DFT results

Q: What does HSE06 on r2SCAN geometries give for an In atom (bonded to 5 O; 3.70 Å from the defect) at an O vacancy holding one H (charge -1; as H on metal; the missing O was bonded to 1 In, 1 Ga and 1 Zn; nearest metals In at 1.7 Å, Zn at 1.8 Å, Ga at 2.3 Å, In at 3.7 Å and In at 4.2 Å) in low-density a-InGaZnO4 (ρ = 4.75 g/cm³) (remark: such values missed their lab check, which had only other elements; a learned potential made the glass; metals trap two of the electrons, and in HSE06 such forms are almost never as stable as charge +1; the sign means little, as η is near 1)?
A: The quadrupole coupling constant C_Q of ¹¹⁵In is -218 MHz.